First-principles data

HSE06-D3(BJ)//r2SCAN+rVV10 gives the etch step (*Si)2(*SiH)SiH + HCl(g) → (*Si)2SiHCl + *SiH2 (HCl breaking the Si-Si dimer bond; biaxially strained by +2%) on Si(100)-(2×1), with one H on each dimer atom (1.23 nm² cell) (remark: r2SCAN+rVV10 missed its lab check on barriers) a forward barrier from the adsorbed state of 1.43 eV, a relative TS energy (separated reactants = 0) of 1.27 eV, a ΔE‡_rev of 2.24 eV and an overall Ea (max. rise from any state to a later state) of 1.43 eV.

rev-vdW-DF2//r2SCAN+rVV10 predicts that the reaction O-[C4H12NSi]* + Ru(acac)3 → O-Ru(acac)2* + [C4H12NSi]acac (Ru(acac)3 = tris(acetylacetonato)ruthenium) at a full inhibitor layer of bis(dimethylamino)dimethylsilane (bound by SiMe2(NMe2)2 + H* → SiC4H12N* + C2H7N; 0.7 per nm²) on methyl-terminated amorphous SiO₂ with residual OH (2.8 Si-CH₃ and 1.4 OH per nm²), a model of SiOCH (1.45 nm² cell) (remark: not checked against measurements; a higher saddle may lie on the way; crowded by its periodic images; one patch of a glass that a learned potential made; the slab may have a lower form) has an activation energy Ea referenced to the adsorbed state of 3.67 eV.